First-principles data

orthorhombic CoPdRuSi₆ (No. 44) by r²SCAN => DOS within ~0.2 eV of EF 0.182 states/eV per atom